v2-sregTM gives a P(N) center (site 2 of 7) in HfZr5TiN7 (space group Cm) (1 in 21) an electronic DOS in a window of about ±0.4 eV centered on the Fermi energy of 0.354 states/eV per atom.
r2SCAN+SOC predicts that Ti5Sn3 (space group P63/mcm) has an electronic DOS in a window of about ±0.4 eV centered on the Fermi energy of 0.830 states/eV per atom.
mBEEF gives a V(Y)^{0} center in Y2Pt3CuGe4 (space group P-4m2) (30-atom cell) an electronic DOS in a window of about ±0.4 eV centered on the Fermi energy of 0.442 states/eV per atom.
r2SCAN meta-GGA predicts that a neutral W vacancy in WCrB (space group Pnma) (24-atom cell) has an electronic DOS in a window of about ±0.4 eV centered on the Fermi energy of 0.521 states/eV per atom.